{"compound": "GaAl2Sb3", "space_group": "I-4m2", "system": "at 1.5 GPa", "method": "evGW@r2SCAN", "remark": "doubtful: the pseudopotential, basis or grid may have caused an error", "calculated minimum direct band gap [eV]": 1.566}
{"compound": "TiOsIn2", "space_group": "F-43m", "method": "HSE06", "calculated minimum direct band gap [eV]": 0.155}
{"compound": "BeZn3Te4", "space_group": "P-43m", "system": "biaxially strained by +0.75% in the (111) plane", "method": "r2SCAN", "calculated minimum direct band gap [eV]": 2.196}
{"compound": "Sn2HfGeAs4", "space_group": "Cm", "method": "r2SCAN", "calculated minimum direct band gap [eV]": 0.878}
{"compound": "Be2PN3", "space_group": "Cmc21", "method": "evGW0@r2SCAN", "calculated minimum direct band gap [eV]": 7.007}
{"compound": "Zn3SeTe2", "space_group": "P6_3mc", "method": "r2SCAN50", "calculated minimum direct band gap [eV]": 3.995}
{"compound": "SrMg2N2", "space_group": "P-3m1", "system": "biaxially strained by +2% in the (0001) plane", "method": "HSE06", "calculated minimum direct band gap [eV]": 2.705}
{"compound": "Be2SnSiAs4", "space_group": "I-4", "system": "biaxially strained by +0.8% in the (110) plane", "method": "r2SCAN+rVV10", "calculated minimum direct band gap [eV]": 1.284}
{"compound": "scheelite-type BaWO4", "space_group": "I41/a", "method": "B3LYP", "calculated minimum direct band gap [eV]": 6.682}
{"compound": "Al4NPAs2", "space_group": "P-4m2", "method": "PBE0-1/3", "calculated minimum direct band gap [eV]": 2.609}
{"compound": "Ag3NbSe3Te", "space_group": "R3m", "method": "r2SCAN", "calculated minimum direct band gap [eV]": 1.853}
{"compound": "LiZnP", "space_group": "F-43m", "system": "-3% biaxial strain in the (111) plane", "method": "PBEsol", "calculated minimum direct band gap [eV]": 1.659}